First-principles data

monoclinic C6BrI2N3O6 (C2)
functional: HSE06+D3(BJ)
remark: doubtful: it includes the strain energy of another functional's geometry
E_f: 0.1 eV atom⁻¹

tetragonal TaZn (P4/nmm)
functional: HSEsol
near-Fermi-level density of states (DOS, window half-width ≈ 0.2 eV): 0.630 states/eV per atom
⟨vF⟩: 5.507 10⁵ m/s

L12 Pd3Sn (Pm-3m), (111) plane strained biaxially by +3%
functional: PBEsol
remark: doubtful: two programs disagree under PBEsol
193 nm refractive index: 1.349

monoclinic Ag2Ta2Se5S (Cm), +2% [010] uniaxial strain
functional: HSE06
remark: doubtful
calculated band gap Eg: 0.4 eV

trigonal CrRu2MoN4 (P3m1)
functional: MACE-MPA-0 (machine-learned potential)
remark: without LO-TO splitting
highest phonon wavenumber at q = 0 (without LO–TO splitting): 527 cm-1

orthorhombic RuCo2GeSi2 (Amm2)
functional: PBEsol
magnetic moment per atom: 0.2 μB/atom

rhombohedral CoAlF6 (R-3), at the lattice parameters of IrAlF6
functional: HSE06
magnetic moment per atom: 0.5 μB/atom

triclinic C8H6IN (P-1)
functional: HSE06+BSE
binding energy of the first direct exciton: 1.298 eV
energy of the lowest optically active exciton: 2.892 eV
n(589 nm) with excitonic effects: 1.960